First-principles data

| Crystal | Symmetry | System | Theory | ∫(ρ↑ − ρ↓) dV over the atom's Voronoi cell [electrons] |
|---|---|---|---|---|
| baddeleyite-type hafnium oxide | - | technetium at the hafnium position, charge +2, spin 1/2, about C1 symmetry, nucleus: Hf with 7 O at 2.04 to 2.25 Å, 3.42 Å from the atom with the most spin | r2SCAN on HSE06 geometries | 0.006 |
| 4H-silicon carbide | P6₃mc, No. 186 | pair made of sulfur at the carbon position and sulfur at the carbon position, 4H polytype, charge +1, spin 1/2, on the hexagonal site of C and the quasi-cubic site of C, about Cs symmetry, nucleus: C with 4 Si at 1.84 to 1.89 Å, 1.86 Å from the atom with the most spin, mean of 2 alike | r2SCAN on HSE06 geometries | 0.027 |
| HZO (HfZrO₄) | Pc, No. 7 | pair made of tantalum at the hafnium position and scandium at the hafnium position, polar orthorhombic phase, Hf and Zr in alternate (001) planes, charge +1, spin 1/2, about C1 symmetry, nucleus: Ta with 7 O at 1.92 to 2.24 Å, part of the defect, 4.35 Å from the atom with the most spin | HSE06 | 0.000 |